MgRu2O6 in P42/mnm | DFT-r2SCAN | formation energy from the elements -1.53 eV/atom
ZrN in P-3m1 | r2SCAN+rVV10 | formation energy from the elements -1.99 eV/atom [expt.: ZrN (fcc metal lattice, Fm-3m): formation enthalpy = -365.3 kJ/mol (298 K)]